Calculations on orthorhombic Mg2ZnCdPt2O8 (space group Imm2, No. 44) with SevenNet-l3i5 (machine-learned potential) yield a lowest optical phonon at the zone centre (negative if imaginary) of 105.7 cm⁻¹.